DFT results

NbS2, 2D slab by PET-OMat-S (machine-learned potential) (remark: doubtful: it includes the strain energy of another functional's geometry) -> ΔHf -1.0 eV per atom